Computed values

formula & space group & functional & result \\
\hline
LiAc2RuO6 & C2/m & r2SCAN & electric field gradient V$_{zz}$ at Ru 0.61 ×10²¹ V/m²; (V$_{xx}$ − V$_{yy}$)/V$_{zz}$ at the Ru site 0.67; size of the Ru NMR quadrupolar coupling C$_{Q}$ 6.79 MHz; highest zero-field quadrupole resonance frequency of the Ru nuclei 1.90 MHz \\
Hf2AlC & R-3m & r2SCAN & electric field gradient V$_{zz}$ at Hf 10.2 ×10²¹ V/m²; (V$_{xx}$ − V$_{yy}$)/V$_{zz}$ at the Hf site 0.00; size of the Hf NMR quadrupolar coupling C$_{Q}$ 833 MHz; highest zero-field quadrupole resonance frequency of the Hf nuclei 178 MHz; electric field gradient V$_{zz}$ at Al -5.49 ×10²¹ V/m²; (V$_{xx}$ − V$_{yy}$)/V$_{zz}$ at the Al site 0.00 \\
C2H2CdIN3S & Pbcn & r²SCAN+rVV10 & electric field gradient V$_{zz}$ at Cd -8.32 ×10²¹ V/m²; (V$_{xx}$ − V$_{yy}$)/V$_{zz}$ at the Cd site 0.57; electric field gradient V$_{zz}$ at S 21.4 ×10²¹ V/m²; (V$_{xx}$ − V$_{yy}$)/V$_{zz}$ at the S site 0.59; size of the S NMR quadrupolar coupling C$_{Q}$ 35.8 MHz; highest zero-field quadrupole resonance frequency of the S nuclei 18.9 MHz \\
Ca$_{2}$SBr$_{2}$ & R$\bar{3}$m, rhombohedral & r²SCAN+rVV10 & electric field gradient V$_{zz}$ at Ca 0.30 ×10²¹ V/m²; (V$_{xx}$ − V$_{yy}$)/V$_{zz}$ at the Ca site 0.00; size of the Ca NMR quadrupolar coupling C$_{Q}$ 0.296 MHz; highest zero-field quadrupole resonance frequency of the Ca nuclei 0.064 MHz; electric field gradient V$_{zz}$ at S -0.94 ×10²¹ V/m²; (V$_{xx}$ − V$_{yy}$)/V$_{zz}$ at the S site 0.00 \\
CdGaSbTe & R3m, rhombohedral & r²SCAN+rVV10 & electric field gradient V$_{zz}$ at Cd -5.86 ×10²¹ V/m²; (V$_{xx}$ − V$_{yy}$)/V$_{zz}$ at the Cd site 0.00; electric field gradient V$_{zz}$ at Ga 3.74 ×10²¹ V/m²; (V$_{xx}$ − V$_{yy}$)/V$_{zz}$ at the Ga site 0.00; size of the Ga NMR quadrupolar coupling C$_{Q}$ 15.5 MHz; highest zero-field quadrupole resonance frequency of the Ga nuclei 7.73 MHz \\
C$_{26}$H$_{20}$N$_{2}$S$_{6}$ & P$\bar{1}$, triclinic & r²SCAN+rVV10 & electric field gradient V$_{zz}$ at N -5.58 ×10²¹ V/m²; (V$_{xx}$ − V$_{yy}$)/V$_{zz}$ at the N site 0.17; size of the N NMR quadrupolar coupling C$_{Q}$ 2.76 MHz; highest zero-field quadrupole resonance frequency of the N nuclei 2.19 MHz \\
Na3Cd2FeO6 & C2/m & r²SCAN+U & electric field gradient V$_{zz}$ at Cd 7.94 ×10²¹ V/m²; (V$_{xx}$ − V$_{yy}$)/V$_{zz}$ at the Cd site 0.24; electric field gradient V$_{zz}$ at Fe -1.58 ×10²¹ V/m²; (V$_{xx}$ − V$_{yy}$)/V$_{zz}$ at the Fe site 0.09 \\
Ba$_{3}$Fe$_{2}$InO$_{9}$ & P$\bar{3}$m1, trigonal & r²SCAN+U & electric field gradient V$_{zz}$ at Fe 0.44 ×10²¹ V/m²; (V$_{xx}$ − V$_{yy}$)/V$_{zz}$ at the Fe site 0.00; electric field gradient V$_{zz}$ at In -1.13 ×10²¹ V/m²; (V$_{xx}$ − V$_{yy}$)/V$_{zz}$ at the In site 0.00; size of the In NMR quadrupolar coupling C$_{Q}$ 21.1 MHz; highest zero-field quadrupole resonance frequency of the In nuclei 3.51 MHz \\
NbCoGa$_{5}$ & P4/mmm, tetragonal & r2SCAN & electric field gradient V$_{zz}$ at Nb -4.82 ×10²¹ V/m²; (V$_{xx}$ − V$_{yy}$)/V$_{zz}$ at the Nb site 0.00; size of the Nb NMR quadrupolar coupling C$_{Q}$ 37.3 MHz; highest zero-field quadrupole resonance frequency of the Nb nuclei 6.22 MHz; electric field gradient V$_{zz}$ at Co 1.26 ×10²¹ V/m²; (V$_{xx}$ − V$_{yy}$)/V$_{zz}$ at the Co site 0.00 \\
CH5N5O6PbS & P-1 & r²SCAN+rVV10 & electric field gradient V$_{zz}$ at Pb -40.7 ×10²¹ V/m²; (V$_{xx}$ − V$_{yy}$)/V$_{zz}$ at the Pb site 0.36; electric field gradient V$_{zz}$ at C 2.70 ×10²¹ V/m²; (V$_{xx}$ − V$_{yy}$)/V$_{zz}$ at the C site 0.40; electric field gradient V$_{zz}$ at S 20.7 ×10²¹ V/m²; (V$_{xx}$ − V$_{yy}$)/V$_{zz}$ at the S site 0.43 \\
AuCo₂FeN & P4/mmm, tetragonal & r2SCAN & electric field gradient V$_{zz}$ at Fe -4.63 ×10²¹ V/m²; (V$_{xx}$ − V$_{yy}$)/V$_{zz}$ at the Fe site 0.00; electric field gradient V$_{zz}$ at Co 4.36 ×10²¹ V/m²; (V$_{xx}$ − V$_{yy}$)/V$_{zz}$ at the Co site 0.93; size of the Co NMR quadrupolar coupling C$_{Q}$ 44.3 MHz; highest zero-field quadrupole resonance frequency of the Co nuclei 8.61 MHz \\
CaAgZnSn$_{2}$ & I$\bar{4}$m2, tetragonal & r2SCAN & electric field gradient V$_{zz}$ at Zn -2.19 ×10²¹ V/m²; (V$_{xx}$ − V$_{yy}$)/V$_{zz}$ at the Zn site 0.00; size of the Zn NMR quadrupolar coupling C$_{Q}$ 6.47 MHz; highest zero-field quadrupole resonance frequency of the Zn nuclei 1.94 MHz; electric field gradient V$_{zz}$ at Sn 7.28 ×10²¹ V/m²; (V$_{xx}$ − V$_{yy}$)/V$_{zz}$ at the Sn site 0.23 \\
Mg$_{5}$Zn$_{2}$In$_{4}$ & Pbam, orthorhombic & r2SCAN & electric field gradient V$_{zz}$ at Zn -1.95 ×10²¹ V/m²; (V$_{xx}$ − V$_{yy}$)/V$_{zz}$ at the Zn site 0.93; size of the Zn NMR quadrupolar coupling C$_{Q}$ 5.76 MHz; highest zero-field quadrupole resonance frequency of the Zn nuclei 1.54 MHz \\
La$_{4}$NiIn & C2/c, monoclinic & r2SCAN & electric field gradient V$_{zz}$ at Ni 8.46 ×10²¹ V/m²; (V$_{xx}$ − V$_{yy}$)/V$_{zz}$ at the Ni site 0.67; size of the Ni NMR quadrupolar coupling C$_{Q}$ 33.1 MHz; highest zero-field quadrupole resonance frequency of the Ni nuclei 17.8 MHz; electric field gradient V$_{zz}$ at In 7.42 ×10²¹ V/m²; (V$_{xx}$ − V$_{yy}$)/V$_{zz}$ at the In site 0.82 \\
Ti$_{3}$VGa$_{2}$C$_{2}$ & P3m1, trigonal & r2SCAN & electric field gradient V$_{zz}$ at V -0.76 ×10²¹ V/m²; (V$_{xx}$ − V$_{yy}$)/V$_{zz}$ at the V site 0.00; size of the V NMR quadrupolar coupling C$_{Q}$ 0.950 MHz; highest zero-field quadrupole resonance frequency of the V nuclei 0.204 MHz \\
Li$_{3}$GaGeO$_{5}$ & Pna2$_{1}$, orthorhombic & r2SCAN & electric field gradient V$_{zz}$ at Ga -3.12 ×10²¹ V/m²; (V$_{xx}$ − V$_{yy}$)/V$_{zz}$ at the Ga site 0.41; size of the Ga NMR quadrupolar coupling C$_{Q}$ 12.9 MHz; highest zero-field quadrupole resonance frequency of the Ga nuclei 6.63 MHz; electric field gradient V$_{zz}$ at Ge -9.67 ×10²¹ V/m²; (V$_{xx}$ − V$_{yy}$)/V$_{zz}$ at the Ge site 0.82 \\